Calculated properties

| compound | symmetry | case | method | remark | 300 K lattice thermal conductivity with phonon MFPs boundary-limited to 20 nm [W/m-K] | 300 K lattice thermal conductivity with phonon MFPs boundary-limited to 100 nm [W/m-K] | 300 K lattice thermal conductivity with phonon MFPs boundary-limited to 1000 nm [W/m-K] |
|---|---|---|---|---|---|---|---|
| 3C-SiC | F-43m | interstitial Ni, neutral, 1e20 defects/cm³ | HSE06 (partly with r2SCAN force constants) + T-matrix and Boltzmann transport | the same calculation in r2SCAN missed its lab check; may not be converged in the phonon mesh | 32.5 | 75.3 | 126 |